Computed values

Calculations on a titanium vacancy defect (Vac_Ti) in tetragonal strontium titanium trioxide (charge -1, spin 1/2, about C1 symmetry, nucleus: Sr with 12 O at 2.50 to 2.94 Å, 2.5 Å from the atom with the most spin) with HSE (remark: this charge is never the stable one; the state is in doubt; some of the distortion may be the host's own; the isotropic part lacks core polarization) yield a principal ⁸⁷Sr hyperfine value (smallest in size) of 0.23 MHz, a principal ⁸⁷Sr hyperfine value (middle in size) of 1.35 MHz and a principal ⁸⁷Sr hyperfine value (largest in size) of 1.47 MHz.